First-principles data

crystal  symmetry  method  remark  static k value
SnZnAgNaS4  I-4, No. 82  DFT-PBEsol  doubtful  9.2